Computed values

crystal; case; functional; remark; segregation energy at the most stable site, relative to a substitutional site in bulk Rh (negative = favorable segregation) [eV]
Ru at the Rh Σ11 (113) symmetric tilt GB with [1-10] tilt axis (fcc); one impurity atom per 0.84 nm²; GGA-PBEsol; the same calculation in r2SCAN missed its lab check; -0.01